Computed values

* ZrO2:Zn (Pca2₁, 3.12% cation-site substitution, 1.56% of O sites vacant for charge balance), (111) film, in-plane biaxial strain +2%, a single quasi-random Zr31ZnO63 configuration: DFT (r2SCAN) (remark: not checked against measurements) lattice constant a 5.338 Å, lattice parameter b 5.111 Å, unit-cell dimension along the c axis 5.135 Å
* polar orthorhombic HfO2 doped with 25% Zr (cation-site basis), dopant-ordered by filling adjacent cation planes perpendicular to the Pca2_1 c axis in turn, unstrained Hf24Zr8O64 supercell: DFT (PBEsol) lattice constant a 5.235 Å, lattice parameter b 5.026 Å, unit-cell dimension along the c axis 5.049 Å